Calculated properties

* HfO2 in Pca21, Al_Hf-F_O pair, charge +1, spin 1/2, on the O site with 3 Hf at a mean 2.10 Å, about C1 symmetry, nucleus: O with 1 Al at 1.98 Å, 2 Hf at 2.08 to 2.25 Å and 1 O at 2.26 Å, 2.26 Å from the atom with the most spin: hybrid DFT (HSE06) (remark: a lower, rearranged state exists; the electron may be partly the host's own) isotropic ¹⁷O hyperfine coupling a -55.9 MHz, axial ¹⁷O hyperfine coupling b (A∥ = a + 2b) -46.8 MHz, quadrupole coupling eQVzz/h of ¹⁷O -3.61 MHz, field-gradient asymmetry η 0.19, net spin on the atom (in its Voronoi cell) 0.283 electrons, net s spin on the atom (in its PAW sphere) 0.009 electrons